First-principles data

[r2SCAN0] InGaTeS5 (P1) (remark: doubtful: it includes the strain energy of another functional's geometry): excess enthalpy over a mechanical mixture of P1 In2TeS5 and P1 Ga2TeS5 = -0.979 meV per atom